Simulation summary

formula; space group; method; result
Te7SCl2; P1; HSE; computed Eg 1.35 eV
monoclinic K4V5O14; C2, #5; the learned potential PET-OMATPES, at its own relaxed structure and not DFT's; "MLIP-relaxed volume 16.22 Å³ per atom; formation energy ΔEf with structures relaxed and evaluated by a machine-learned interatomic potential -2.493 eV/atom; MLIP energy above competing phases (MLIP-relaxed structures) 27 meV atom⁻¹"
orthorhombic NaSrBi; Pnma, #62; r²SCAN+rVV10; "mass per unit volume 5.34 g/cm³; cohesive energy Ec 2.79 eV/atom"
hexagonal LiCrSe2; P63mc, #186; r²SCAN; volume per atom 18.5 Å³ per atom
orthorhombic AuAs; P212121, #19; r²SCAN+rVV10; net spin moment 0.00 μ_B/atom
hexagonal NbNi2Be3; P6/mmm, #191; r²SCAN; computed Eg 0.00 eV
cubic Gd4Ir7Si6; Im-3m, #229; GGA-PBE; net spin moment 0.00 μ_B/atom
KNiTe3; P63/mmc; r²SCAN+rVV10; net spin moment 0.00 μ_B/atom